Simulation summary

Within SevenNet-0 (machine-learned potential), ordered MnS<sub>0.5</sub>Se<sub>0.5</sub> [R-3m, No. 166] (+1.5% biaxial strain in the (0001) plane) (remark: without LO-TO splitting) is found to have an ω<sub>max</sub>(Γ) of 227 1/cm.
Pt<sub>6</sub>GaBi [P4/mmm, No. 123] was studied in PET-OMAD-S (machine-learned potential), where its lowest Γ-point phonon frequency excluding acoustic modes (imaginary reported as negative) equals 48.66 1/cm.